Formula & Symmetry & System & Functional & Total magnetic moment of the cell with one extra Cu atom relative to the pristine cell [μB] \\
\hline
Hf1 Li2 Rb2 Te4 & No. 21 & interstitial Cu & r²SCAN+rVV10 & 0.00 \\
Hg1 Li2 Pb1 Te4 & No. 121 & interstitial Cu & r²SCAN+rVV10 & 0.00 \\